compound; symmetry; method; remark; formation energy [eV atom⁻¹]
Pb4SSnTe4; R-3m, #166; PBEsol; -; -0.38
Au4In3Sn; Im-3m, #229; LDA; doubtful: it includes the strain energy of another functional's geometry; -0.05
As4Ga5In2Sb3; R3m, #160; SevenNet-l3i5 (machine-learned potential); -; -0.20
O6Sc3Y; R-3, #148; PBEsol; -; -3.55
ordered CGe0.4Si0.6; R3m, #160; PBEsol; -; 0.50
S4Se3Zn7; R3m, #160; PET-OMat-S (machine-learned potential); -; -0.76
Cu2HgPt8Zn; I4/mmm, #139; PBEsol; -; -0.12
SrYAl3Ga; R3m; vdW-DF2; -; -0.37
LaCrSi2; Cmcm; SevenNet-0 (machine-learned potential); not the ground state; -0.56
LuSi; Cmcm, #63; MACE-MPA-0 (machine-learned potential); -; -0.81
Ge2Ta2TiZr; I4mm, #107; HSE06; -; -0.63
Ni2MnCu; C2/c; PBEsol; not the ground state; 0.06